Simulation summary

Q: What does HISS give for near-interfacial V_O defect with one H atom added, a-SiO$_2$ on a-InGaZnO$_4$, model #2 (depth in a-InGaZnO$_4$ = 0.5 Å, relative to interface 2) (remark: one site in one model; not checked against measurements)?
A: The binding energy (positive if bound) relative to a free H atom (charge +1 before and after) is 4.22 eV.

Task: estimate the HSE result for O vacancy with added H near the amorphous Al$_2$O$_3$/amorphous InGaZnO$_4$ interface (depth in a-Al$_2$O$_3$ = 5.1 Å, relative to interface 2) (remark: one site in one model; not checked against measurements).
Answer: binding energy (positive if bound) relative to a free H atom (charge +1 before and after) 3.56 eV